Task: estimate the r2SCAN+U result for Zr<sub>2</sub>NiNaF<sub>11</sub> (space group C2/m).
Answer: theoretical direct gap E<sub>g</sub>^dir 5.48 eV

Task: estimate the GGA-PBE result for SnMnLiO<sub>4</sub> (space group Imma).
Answer: theoretical direct gap E<sub>g</sub>^dir 1.04 eV

Task: estimate the r2SCANh result for rhombohedral lanthanum gallate (space group R-3c).
Answer: theoretical direct gap E<sub>g</sub>^dir 5.59 eV, crystal density 7.29 g/cm^3 and energy relative to the most stable decomposition products -18 meV per atom
Experimentally, LaGaO3 (orthorhombic perovskite, Pnma) has a band gap of 4.4 eV. Experimentally, LaGaO3 (perovskite, Pnma) has a density of 7.208 g/cm³ (from unit-cell volume).

Q: What does r2SCAN+U give for sodium manganese trichloride (NaMnCl<sub>3</sub>) (space group Pnma)?
A: The theoretical direct gap E<sub>g</sub>^dir is 4.70 eV.